compound, system, theory, mean BEC of Sc [e], mean BEC of Zr [e], mean BEC of O [e]
tetragonal (P42/nmc) ZrO2 with Sc on 12.5% of the cation sites and compensating vacancies on 3.12% of the O sites, "clamped to the polar phase's (001) plane at 0% biaxial strain, in its own lowest orientation, one quasi-random Zr28Sc4O62 cell", r2SCAN+rVV10, 3.95, 5.36, -2.68